First-principles data

HfSnS4 (P-3m1, #164), -1.6% uniaxial strain parallel to [11-20] by rev-vdW-DF2 → hole effective mass (harmonic mean over directions) 0.835 m_0, strain energy per atom 2.456 meV/atom, tension-positive uniaxial stress -2.106 GPa
HfZr3O8 (C2/m, #12) by PBE → hole effective mass (harmonic mean over directions) 2.036 m_0
SnGeSSe (Pm), +3% biaxial strain in the (001) plane by rVV10 → hole effective mass (harmonic mean over directions) 0.444 m_0, strain energy per atom 9.798 meV/atom, half-trace of the in-plane stress tensor (compression negative) 1.901 GPa
Cd4SeTe3 (P3m1, #156), +2% biaxial strain in (0001), no Poisson relaxation by PBE (remark: doubtful: the gap is so narrow that the bands may be inverted) → hole effective mass (harmonic mean over directions) 0.107 m_0
Sc2InN3 (P-3m1, #164), fixed Sc2GaN3 cell by PBEsol → hole effective mass (harmonic mean over directions) 0.381 m_0
BiAlO3 (I4/mcm, #140) by r2SCAN (remark: doubtful) → hole effective mass (harmonic mean over directions) 1.599 m_0
CsBa2PI2 (P-6m2), +2.25% shear strain between [0001] and [11-20] by PBE+D3 (remark: doubtful) → hole effective mass (harmonic mean over directions) 5.550 m_0
MgB2HfO6 (R-3, #148) by LDA → hole effective mass (harmonic mean over directions) 2.077 m_0
KHTa2O6 (R3, #146) by PBE (remark: doubtful) → hole effective mass (harmonic mean over directions) 2.232 m_0
CaSn2ZnO4 (I4mm) by PBE+D3(BJ) → hole effective mass (harmonic mean over directions) 1.382 m_0
YGaAl4N6 (Cm, #8), +4.5% biaxial strain in (100), no Poisson relaxation by GLLB-SC → hole effective mass (harmonic mean over directions) 1.704 m_0
In4TeSeS2 (P3m1, #156) by LAK → hole effective mass (harmonic mean over directions) 0.369 m_0
B1 NaI by GLLB-SC → hole effective mass (harmonic mean over directions) 0.896 m_0
SnGeN2 (Ima2, #46), ε_biax = +0.5% in the (001) plane by r2SCAN → hole effective mass (harmonic mean over directions) 0.532 m_0
kyanite (Al2SiO5) (P-1, #2) by mBJ → hole effective mass (harmonic mean over directions) 2.781 m_0
GeSi2N4 (R3m, #160), pressurized to 16 GPa by r2SCAN → hole effective mass (harmonic mean over directions) 0.832 m_0